First-principles data

AlGa₃As₄ (space group Pm3̄m) by GGA-PBE => energy of mixing from AlAs and GaAs in the Fm-3m structure 5.239 meV/atom